DFT results

Crystal & System & Functional & Remark & Result \\
\hline
α-cristobalite SiO2(101) with 4.9 single silanols per nm² & etch step (*O)2(*S)SiF + HF(g) + NH3(g) → (*O)2SiF2 + *SH + NH3(g) (HF breaking the Si-S back bond, with NH3 as the proton's relay; S in place of one of the site's O neighbours), 1.63 nm² cell & rev-vdW-DF2//r²SCAN+rVV10 & r2SCAN+rVV10 missed its lab check on barriers; a proton is already shared or passed in the adsorbed state & energy barrier from the adsorbed reactants to the transition state 1.24 eV; largest forward energy span between any two states of the reaction profile, including desorption 1.74 eV \\
(0001)-oriented β-Si₃N₄ covered by NH₂ and NH species at respective areal densities of 6.0 and 6.0 per nm² & etch step (*N)2(*NH)Si(CF3) + HF(g) + H2O(g) → (*N)2SiF(CF3) + *NH2 + H2O(g) (HF breaking the Si-N back bond (to *NH), with H2O as the proton's relay), 1.50 nm² cell & RPBE//r²SCAN+rVV10 & r2SCAN+rVV10 missed its lab check on barriers; a lower path may exist; a proton is already shared or passed in the adsorbed state; the path runs on past a lower adduct & energy barrier from the adsorbed reactants to the transition state 2.45 eV; largest forward energy span between any two states of the reaction profile, including desorption 2.45 eV \\
otherwise bare Ge(001)-(2×1) & reaction PH* → P* + H* (decomposition of an adsorbed fragment; the group's H moves to a surface Ge atom that is bonded to its site) bridging neighbouring atoms of two dimers in one row (Ge and Ge), 2.56 nm² cell & r²SCAN+rVV10 & this method missed its lab check on barriers; other bonds change too; the forward barrier counts from a state in which a bond has already changed; the surface rearranged as it relaxed & barrier height with respect to the start of the path 1.33 eV; backward reaction barrier 0.70 eV \\